Compound & Case & Method & Remark & Transition level above valence band of orthorhombic HfO2 (0/-2) [eV] \\
\hline
O vacancy with 2 La in place of 2 Hf beside it near the interface of orthorhombic HfO2(100) on amorphous SiO2 & 0.3 Å into the orthorhombic HfO2 from interface 1 & TASK & one site in one model; the same calculation in HSE06 missed its lab check & 4.57 \\